α-AlF3(11-20) slab, reaction Al(NH3)* + NH3(g) → Al(NH3)2* at a top Al atom (originally bonded to 5 F), 1.39 nm² surface cell by RPBE//r²SCAN+rVV10 (remark: not checked against measurements; a state may be metastable) => ligand uptake energy (negative = exothermic) -0.75 eV
amorphous 3:2:1 indium-gallium-zinc oxide, Ga atom (neighbours O at 1.82, 1.84, 1.88 and 1.88 Å; nearest metal In at 3.26 Å; 2.66 Å from the defect) at interstitial H (charge +1; as a hydroxyl; nearest metals Ga at 2.3 Å, Zn at 2.5 Å, Ga at 2.7 Å, In at 2.7 Å and Ga at 3.0 Å) by r2SCAN (remark: such values missed their lab check; a learned potential made the glass) => gallium-71 quadrupolar coupling C_Q 16.0 MHz, quadrupole asymmetry parameter η 0.62
AlN, pair made of a calcium atom occupying an aluminum lattice site and hydrogen in an interstitial position, net magnetization 0 μB (q = 0), 1 μB (q = -1), metastable geometry for q = -1 by HISS (remark: one charge is never the lowest (negative U); such values missed their lab check) => E_abs for electron photoemission to the conduction band from q = -1 (vertical) 4.30 eV, Eem for hole capture at q = -1 (vertical, if radiative) 2.32 eV
wurtzite ZnO(10-10) bearing 11.9 F per nm² after fluorination, surface Zn atom (bonded to 3 F and O, and to O of the adsorbate; 1.3 Å below the adsorbate-free surface's top heavy atom) beside reacted hexafluoroacetylacetone (enol) (split into C5HF6O2 (on Zn) and H (on O)), coverage = 0.75/nm2 by PBEsol ΔSCF on r²SCAN+rVV10 geometries (remark: its lab check passed, but had no case like this; the surface is metastable, as it has a lower form; other products may be lower) => Zn 2p3/2 BE shift from the substrate signal 0.33 eV
α-cristobalite SiO2(101) with 4.9 single silanols per nm², band of the symmetric C-H stretch of CH2 bonded to C and Zn (one mode per cell) at the reacting site after the step Hf-O-H* + ZnEt2 → Hf-O-ZnEt* + C2H6 (earlier: HfCl4 binds at O-H and loses Cl as HCl, then H2O replaces the grafted group's Cl with OH, releasing HCl (three times)), 1.6 nm² cell by r²SCAN+rVV10 (remark: the product may have lower forms) => average length of the stretching bonds 1.096 Å, Cartesian harmonic force constant k coupling the two atoms along their bond 29.4 eV/Å²
gas-phase dissociative ionization e⁻ + TeH(SMe) → TeH + SMe⁺ (rearranged) + 2 e⁻ by r²SCAN-D4//ωB97X-D3(BJ) (remark: not checked against measurements) => thermochemical onset at 0 K 10.00 eV
monoclinic ZrO2 [P21/c], Cl on O's site next to N on O's site, charge +3, spin 1/2, on the O site with 3 Zr at a mean 2.09 Å and the O site with 3 Zr at a mean 2.09 Å, about C1 symmetry, nucleus: Zr with 6 O at 2.07 to 2.34 Å and 1 N at 2.26 Å, 2.26 Å from the atom with the most spin by DD-PBE0 on HSE06 geometries => CQ(⁹¹Zr) 30.1 MHz, Voronoi atomic spin population ρ -0.004 electrons
GaN (000-1) surface, 2×2, Ga adatoms, otherwise adsorbate-free, reaction B(C2H5)3(g) → B(C2H5)2* + C2H5* (dissociative adsorption; B(C2H5)2 goes to the N rest atom and C2H5 to the Ga adatom) at an adatom and the nearest rest atom (bare Ga and bare N), 1.05 nm² surface cell by r²SCAN+rVV10 => transition-state interatomic distance of the B–N bond made in the reaction 1.65 Å, transition-state interatomic distance of the C–Ga bond made in the reaction 2.27 Å, d(B–C) at the TS (bond cleaved) 1.94 Å, lower bound on the size of the imaginary frequency along the reaction coordinate at the TS 469 cm^-1